DFT results

1. Mn3(BO3)2 (Pnnm), (011) surface, ending in O over MnO, from the bulk band edges: r²SCAN+U EA 1.95 eV
2. Ca3SnS4(111) surface (P4/mmm, no. 123), terminated by a half-occupied layer of SnS over CaS, from the bulk band edges: r2SCAN meta-GGA EA 2.79 eV